DFT results

pristine (001) facet of m-HfO2, C atom (bonded to 3 H and N; one of 2 alike) of intact adsorbed SiMe3(NMe2), coverage 0.95 per nm² / HSE06 ΔSCF on r2SCAN+rVV10 geometries (remark: its lab check passed, but had no case like this; the surface is metastable, as it has a lower form; a bond of the surface opens) / C 1s binding energy (referenced to the vacuum level of the adsorbate-free surface, calibrated to one measured line) 291.48 eV
hydroxylated α-cristobalite SiO2(101) (single silanols, 4.9 OH/nm²), C atom (in CH6AlN2; bonded to 3 H and Al) of the adsorbed product of the step O-AlMe2* + N2H4 → O-AlMe(NHNH2)* + CH4 (earlier: AlMe3 monomer binds at O-H and loses Me as CH4), coverage 0.61 per nm² / r2SCAN ΔSCF on r2SCAN+rVV10 geometries (remark: its lab check passed, but had no case like this; the product may have lower forms) / C 1s binding energy (referenced to the vacuum level of the adsorbate-free surface, calibrated to one measured line) 289.32 eV
hydroxylated α-Al2O3(0001), with 15.3 bridging OH per nm², C atom (in a molecule with no bond to the surface; bonded to 3 H and Si; one of 6 alike) of intact adsorbed SiMe3(NHSiMe3), coverage 0.73 per nm² / PBEsol ΔSCF on r2SCAN+rVV10 geometries (remark: its lab check passed, but had no case like this) / C 1s binding energy (referenced to the vacuum level of the adsorbate-free surface, calibrated to one measured line) 288.48 eV
bare monoclinic ZrO2(-111), C atom (bonded to O and Co, and to O of the surface) of intact adsorbed CoCp(CO)2, coverage 0.75 per nm² / HSE06 ΔSCF on r2SCAN+rVV10 geometries (remark: its lab check passed, but had no case like this; less sure, as electrons probably drifted into a level that the hole pulls down) / C 1s binding energy (referenced to the vacuum level of the adsorbate-free surface, calibrated to one measured line) 292.23 eV
amorphous Si3N4 terminated with 4.3 F and 4.3 NH per nm², C atom (in C2H3O2; bonded to 2 O and C) of reacted acetic acid (split into C2H3O2 (on Si) and H (on N)), coverage 0.86 per nm² / r2SCAN ΔSCF on r2SCAN+rVV10 geometries (remark: its lab check passed, but had no case like this; one small patch, and a learned potential made the glass; the surface is metastable, as it has a lower form; other products may be lower; less sure, as electrons probably drifted into a level that the hole pulls down) / C 1s binding energy (referenced to the vacuum level of the adsorbate-free surface, calibrated to one measured line) 294.00 eV
clean Cu(111) surface, C atom (bonded to O and Ru, and to Cu of the surface; one of 2 alike) of intact adsorbed RuCpEt(CO)2, coverage 1.14 per nm² / PBEsol ΔSCF on r2SCAN+rVV10 geometries (remark: its lab check passed, but had no case like this) / C 1s binding energy (referenced to the Fermi level, calibrated to one measured line) 286.06 eV